Computed values

Crystal & Symmetry & Functional & Mass per unit volume [g/cm³] & Energy of cohesion [eV/atom] & DOS at the Fermi level [per eV per atom] \\
\hline
tetragonal Ca2 Cu1 H6 & I4/mmm & DFT (r2SCAN) & 2.94 & 2.88 & 0.103 \\